{"compound": "VNiPtSi3", "space_group": "I212121", "method": "r²SCAN", "average nearest-neighbor distance around Pt (CN = 8) [Å]": 2.489}
{"compound": "CoPtNi3Cu2Al7", "space_group": "Amm2", "method": "GGA-PBEsol", "average nearest-neighbor distance around Pt (CN = 8) [Å]": 2.582}